Calculations on C1 Si1 Ti2 (Pmm2) ((001) in-plane biaxial strain of +2.4%) with PBEsol yield a maximum first-shell bond length around titanium of 2.236 Å and a lattice strain perpendicular to the (001) planes of -1.601 %.
With PBEsol, we obtain for baddeleyite-type titanium dioxide (under an applied pressure of 16 GPa) a maximum first-shell bond length around titanium of 2.048 Å and a relative volume change of -7.424 %.
With PBEsol, we obtain for HfTiO4 (hafnium titanate) (C2) ((001) in-plane biaxial strain of -1%) a maximum first-shell bond length around titanium of 2.014 Å and a lattice strain perpendicular to the (001) planes of 1.323 %.
Calculations on h-TiAl2 (-2.4% [100] uniaxial strain) with PBE yield a maximum first-shell bond length around titanium of 2.983 Å and an average lateral strain of 0.643 %.
Calculations on Co12 Ta1 Ti1 W2 (Amm2) ((001) in-plane biaxial strain of -0.75%) with PBEsol yield a maximum first-shell bond length around titanium of 2.539 Å and a lattice strain perpendicular to the (001) planes of 0.477 %.
With LDA, we obtain for TiNbN2 (C2/m) (-1.6% uniaxial strain along [100]) a maximum first-shell bond length around titanium of 2.127 Å and an average lateral strain of 0.482 %.
Calculations on Hf1 Nb2 O8 Ti1 (Pm) (-1.2% [100] uniaxial strain) with r2SCAN yield a maximum first-shell bond length around titanium of 2.022 Å and an average lateral strain of 0.473 %.
Calculations on C6 Ta5 Ti1 (C2/m) ((001) in-plane biaxial strain of +1.5%) with r2SCAN yield a maximum first-shell bond length around titanium of 2.231 Å and a lattice strain perpendicular to the (001) planes of -0.954 %.
Calculations on Si4 Ti2 V1 Zr1 (Pmmm) (under an applied pressure of 20 GPa) with PBEsol yield a maximum first-shell bond length around titanium of 2.824 Å and a relative volume change of -10.52 %.
Calculations on Ge2 Nb1 Ti1 (Cmmm) with r2SCAN yield a maximum first-shell bond length around titanium of 2.594 Å.
With PBEsol, we obtain for Hf1 O8 Ti3 (C222) ((010) in-plane biaxial strain of +4.5%) a maximum first-shell bond length around titanium of 2.040 Å and a lattice strain perpendicular to the (010) planes of -5.386 %.
With PBE, we obtain for Ge1 Si3 Ti1 V1 (C2) (-3.6% [100] uniaxial strain) a maximum first-shell bond length around titanium of 2.828 Å and an average lateral strain of 0.644 %.